Q: What does DFT-HSE06 give for AgCuPbTe4Zn (I-4, #82)?
A: The calculated band gap is 0.00 eV.

Q: What does evGW0@r²SCAN give for In2N4ScY (Pmm2, #25) (uniaxial [001] strain of -1%)?
A: The calculated band gap is 2.41 eV.

Task: estimate the N12 result for Ga2OTi6 (P-3m1, #164).
Answer: calculated band gap 0.00 eV

Task: estimate the DFT-HSE06 result for CGaTaZr (P-3m1, #164).
Answer: calculated band gap 0.00 eV

Task: estimate the r²SCAN+rVV10+SOC result for PtS3TeZr (P3m1, #156).
Answer: calculated band gap 0.00 eV

Q: What does DD-r²SCANH give for ZnCd4S2Se3 (R3m) (-1% biaxial strain in the (0001) plane)?
A: The calculated band gap is 1.95 eV.

Task: estimate the PBEsol+DMFT result for Ni2Sn3 (P-3m1, #164) (fixed Ni2In3 cell).
Answer: calculated band gap 0.00 eV

Q: What does DD-RSH-CAM give for CLiLu (F-43m, #216) (fixed LiScC cell)?
A: The calculated band gap is 1.30 eV.

Q: What does DFT-HSE06 give for HfW2N (P4/nmm)?
A: The calculated band gap is 0.00 eV.

Task: estimate the DFT (LDA) result for HgO6Ti2Zn (R3, #146) (+2.4% [0001] uniaxial strain, lateral dimensions fixed).
Answer: calculated band gap 2.32 eV

Q: What does DFT-r2SCAN give for Ca2O3Sr (P-3m1, #164)?
A: The calculated band gap is 3.95 eV.

Task: estimate the DFT-HSE06 result for ordered Ga0.5Al0.5N (R-3m, #166) (uniaxial [0001] strain of +2.25%).
Answer: calculated band gap 3.12 eV

Task: estimate the DFT-HSE06 result for Ti2CB (P-3m1).
Answer: calculated band gap 0.00 eV

Task: estimate the HISS result for IrMgNiZr (F-43m, #216).
Answer: calculated band gap 0.00 eV

Experimentally, unstrained ZnO (P63mc) has a band gap of 3.3 eV (298 K).
Q: What does DFT-HSE06 give for wurtzite zinc monoxide (P6_3mc, #186) (applied [0001]–[1-100] shear of +6.75%)?
A: The calculated band gap is 2.44 eV.

Task: estimate the HSE12s result for L10 PtV (under biaxial strain of +4.5% in the (100) plane).
Answer: calculated band gap 0.00 eV

Q: What does DFT-HSE06 give for AgAl2Ru3Ti2 (P4/mmm, #123)?
A: The calculated band gap is 0.00 eV.

Task: estimate the rVV10 result for Bi3GaSe6 (R3m, #160) (remark: doubtful: the gap is so narrow that the bands may be crossed or inverted).
Answer: calculated band gap 0.11 eV

Task: estimate the DFT (LDA) result for LaYMo2N6 (Pm) (+1.2% uniaxial strain along [001]).
Answer: calculated band gap 1.20 eV

Task: estimate the WC result for Au4HfY (P4/mmm, #123).
Answer: calculated band gap 0.00 eV

Q: What does DFT-HSE06 give for pyrochlore lutetium dititanate (under biaxial strain of +1% in the (001) plane)?
A: The calculated band gap is 4.24 eV.

Experimentally, GaN (hexagonal) at ambient pressure has a band gap of 3.4 eV (298 K, direct, approximate).
Q: What does DFT-HSE06 give for gallium mononitride (GaN) (R3m, #160) (pressurized to 5 GPa)?
A: The calculated band gap is 3.26 eV.

Task: estimate the DFT-PBEsol result for Ru5Si4Ta (P4/mmm, #123) (under biaxial strain of +0.75% in the (110) plane).
Answer: calculated band gap 0.00 eV

Task: estimate the DFT-HSE06 result for Sc2N (P63mc).
Answer: calculated band gap 0.00 eV